DFT results

At the PBEsol level, a neutral vacant cadmium site (site 4 of 4) in orthorhombic ordered Cd0.875Zn0.125S (Imm2, #44) (32-atom simulation cell, with respect to the elemental phases) shows a formation energy of 2.65 eV.
According to r2SCAN, a slab model of the (001) surface of Hf2 O1 (approximately 8 Å thick) has a work function of 3.34 eV.